Computed values

HSE gives a Sb substitutional on Ge (SbGe) (site 2 of 13) in ordered Ge<sub>6.5</sub>Si<sub>0.5</sub>C (P1) (1/26 substitution) a calculated highest occupied to lowest unoccupied eigenvalue gap of 0.000 eV.

DFT-LDA gives an Al substitutional on Sn (AlSn) (next to 6 Se) in ordered ZrSnS<sub>0.5</sub>Se<sub>3.5</sub> (P3m1) (12.5% Al substitution) a calculated highest occupied to lowest unoccupied eigenvalue gap of 0.000 eV.